Simulation summary

| Compound | Space group | Case | Method | Remark | Result |
|---|---|---|---|---|---|
| sodium ferrate | Cmcm | neutral O vacancy (4-fold site), 28 atoms per supercell | DFT-PBE | - | computed widest gap in the density of states around E_F 0.427 eV; computed HOMO-LUMO energy gap ΔE_HL 0.427 eV |
| HfZr₂GeO₈ | I4̄ | N atom occupying an O lattice site (3-fold site), on 1 of 16 sublattice sites | HSE06@PBE | doubtful | computed widest gap in the density of states around E_F 2.765 eV |
| SnZrS₄ | Imma | Se atom occupying a S lattice site (next to 1 Sn and 2 Zr), on 1 of 16 sublattice sites | DFT-r2SCAN | - | computed widest gap in the density of states around E_F 0.615 eV; computed HOMO-LUMO energy gap ΔE_HL 0.615 eV |
| LaGd3O6 | Pm | - | DFT-HSE06 | - | computed widest gap in the density of states around E_F 5.278 eV; computed HOMO-LUMO energy gap ΔE_HL 5.278 eV; maximum local spin moment 6.862 μB |